Calculated properties

When a dilute Si solute in L12 Mn3Ge (space group Pm-3m) is calculated with r2SCAN meta-GGA (remark: it replaces Ge; with a chemical potential of -0.48 eV for the replaced atom), the enthalpy of solution from the pure element is -0.79 eV.
We ran r2SCAN+rVV10 on HfZrS4 (space group C2/m) and found that its exfoliation energy (E<sub>exf</sub>) is 16.0 meV/Å^2, its E<sub>exfol</sub>/atom is 62 meV per atom and its E<sub>exf</sub> (lower-energy stacking) is 17.9 meV/Å^2.